When hexagonal InZr4C2Te in P-6m2, hexagonal is calculated with DFT (r2SCAN), the density of states at the Fermi energy is 0.19 per eV per atom.
We ran DFT (r2SCAN) on CsBC2F8 in P21/m and found that its minimum C–F interatomic distance is 1.36 Å, its minimum B–F interatomic distance is 1.41 Å and its minimum Cs–F interatomic distance is 3.03 Å.
We ran DFT (r2SCAN) on orthorhombic In4Ir2Hf5 in Pbam, orthorhombic and found that its ΔHf is -0.59 eV per atom.
We ran r²SCAN+U shifted to the HSE06 gap on Ba2V(BO3)2 in C2/m and found that its direct absorption onset at α = 1 μm⁻¹ is 4.11 eV, its calculated energy difference ΔE (absorption onset minus band gap) is 0.40 eV, its direct absorption onset at α = 10 μm⁻¹ is 7.16 eV, its direct optical absorption coefficient α at λ = 589 nm is 0.00 per μm and its ideal solar cell efficiency for a 0.5 μm thick absorber with direct absorption only is 0.0 %.
When orthorhombic NbS8P2 in Cmce, orthorhombic is calculated with hybrid DFT (HSE06), the calculated minimum direct energy gap is 2.32 eV and the calculated band gap with SOC is 2.25 eV.
We ran r²SCAN+rVV10 on orthorhombic ZrI2Br in Cmcm, orthorhombic and found that its Zr spin moment magnitude (with SOC) is 0.18 Bohr magnetons.
We ran hybrid DFT (HSE06) on monoclinic Al2S2IBr in Cm, monoclinic and found that its calculated minimum direct energy gap is 2.75 eV, its calculated band gap with SOC is 2.67 eV and its calculated minimum direct band gap with spin-orbit coupling is 2.69 eV.
We ran r²SCAN+rVV10 on monoclinic PrCeBr5 in P2_1/m, monoclinic and found that its ΔHf is -2.11 eV per atom.
When tetragonal Sn4Pd3MnSr2 in P-4m2, tetragonal is calculated with DFT (r2SCAN), the ρ × λ (worst axis) is 66.6 ×10⁻¹⁶ Ω m².
When triclinic C14H8Cl5O3PS in P-1, triclinic is calculated with r²SCAN+rVV10, the C 2p orbital occupancy per atom is 2.7, the band center ε_2p − E_VBM of occupied C states is -5.06 eV, the H 1s orbital occupancy per atom is 0.7, the band center ε_1s − E_VBM of occupied H states is -5.82 eV, the P 3p orbital occupancy per atom is 1.4 and the band center ε_3p − E_VBM of occupied P states is -6.46 eV.
We ran DFT (r2SCAN) on orthorhombic ThBa3F10 in Cmcm, orthorhombic and found that its hole effective mass along the c axis is 1.7 m_0.
When the 119Sn Mössbauer spectrum of monoclinic SnY4TeSe2 in P2/m, monoclinic is calculated with r²SCAN+rVV10, the isomer shift at Sn nuclei (CaSnO3 or SnO2 standard) is 1.85 mm/s, the ΔEQ(Sn) is 0.02 mm/s, the tin electric field gradient (Vzz) is -0.29 ×10²¹ V/m² and the Sn-site field-gradient asymmetry parameter is 0.58.
We ran DFT (r2SCAN) on tetragonal Rh4Mn3Ge in I4/mmm, tetragonal and found that its bare Drude plasma energy is 3.84 eV, its minimum unscreened plasma energy over polarizations is 3.56 eV, its lowest bulk plasmon energy is 17.61 eV, its percentage of solar radiation absorbed by an opaque slab is 46 %, its daylight transmittance of a 10 nm film is 25 % and its bandwidth of hyperbolic dispersion is 0.00 eV.
We ran DFT (r2SCAN) on pyrargyrite (Ag3SbS3) in R3c and found that its band center ε_3p − E_VBM of occupied S states is -3.58 eV.
We ran r²SCAN+rVV10 on tetragonal Bi2RhY in I4/mmm, tetragonal and found that its Y 4d projected DOS at the Fermi level (states/eV per Y atom) is 0.54, its Rh 4d projected DOS at the Fermi level (states/eV per Rh atom) is 0.71, its Bi 6s projected DOS at the Fermi level (states/eV per Bi atom) is 0.024 and its Bi 6p projected DOS at the Fermi level (states/eV per Bi atom) is 0.37.
We ran DFT (r2SCAN) on orthorhombic AlAg6Mg5 in Immm, orthorhombic and found that its mean Bader basin volume V_Bader of Mg is 6.2 Å3, its mean Bader basin volume V_Bader of Ag is 28.0 Å3 and its mean Bader basin volume V_Bader of Al is 12.5 Å3.